DFT results

With r2SCAN meta-GGA, we obtain for an O atom (bonded to 1 In, 1 Ga and 1 Zn; 3.14 Å from the defect) at interstitial H (charge +1; as a hydroxyl; nearest metals Zn at 2.4 Å, Ga at 2.5 Å, Ga at 2.5 Å, In at 2.6 Å and In at 3.0 Å) in low-density amorphous structure of InGaZnO4 at 5.53 grams per cubic centimetre (remark: such values missed their lab check; a learned potential made the glass) a quadrupole coupling C_Q of ¹⁷O of 5.80 MHz and a field-gradient asymmetry η of 0.31.